{"formula": "Ag4PtSe3", "sg": "C2/c", "xc": "r2SCAN+rVV10", "D_calc [g/cm^3]": 8.91, "decomposition energy ΔE_d (compound minus competing phases) [meV per atom]": 74, "energy of cohesion [eV atom⁻¹]": 3.50, "DOS(E_F) [per eV per atom]": 0.02}
{"formula": "AgNi3Fe2O4(BO3)2", "sg": "P2/m", "xc": "r2SCAN+U", "remark": "the magnetic order is undecided", "net magnetization [μB/atom]": 0.28}
{"formula": "Cs9SrW5TcO24", "sg": "P1", "xc": "hybrid DFT (HSE06)", "net magnetization [μB/atom]": 0.00}
{"formula": "Mn2GeWO6", "sg": "P21/c", "xc": "hybrid DFT (HSE06)", "largest site-resolved magnetic moment [μ_B]": 4.16, "μ_0M [T]": 0.90, "lowest energy among non-FM spin configurations, referenced to FM [meV per magnetic atom]": 8}